[r²SCAN+rVV10 shifted to the HSE06 gap] HgZnTe2 (I-42d, no. 122): RI (long-wavelength limit) = 3.07, electronic contribution to the dielectric constant = 9.42, real part of the complex refractive index at 589 nm = 3.50, optical anisotropy Δn in the long-wavelength limit = 0.050, refractive-index anisotropy at 589 nm = 0.079, direct absorption onset at α = 1 μm⁻¹ = 1.11 eV
[r²SCAN+rVV10 shifted to the HSE06 gap] Cs2NpSe3 (C2/m, no. 12): RI (long-wavelength limit) = 2.26, electronic contribution to the dielectric constant = 5.12, real part of the complex refractive index at 589 nm = 2.64, optical anisotropy Δn in the long-wavelength limit = 0.130, refractive-index anisotropy at 589 nm = 0.419, direct absorption onset at α = 1 μm⁻¹ = 2.11 eV
[r²SCAN shifted to the HSE06 gap] tetragonal tungsten bronze Ba3ZrTa4O15: RI (long-wavelength limit) = 2.09, electronic contribution to the dielectric constant = 4.35, real part of the complex refractive index at 589 nm = 2.14, optical anisotropy Δn in the long-wavelength limit = 0.037, refractive-index anisotropy at 589 nm = 0.045, reciprocal dispersive power = 29
[r²SCAN+rVV10 shifted to the HSE06 gap] Li2AgYBr6 (C2, no. 5): RI (long-wavelength limit) = 1.90, electronic contribution to the dielectric constant = 3.59, real part of the complex refractive index at 589 nm = 1.94, optical anisotropy Δn in the long-wavelength limit = 0.011, refractive-index anisotropy at 589 nm = 0.012, reciprocal dispersive power = 30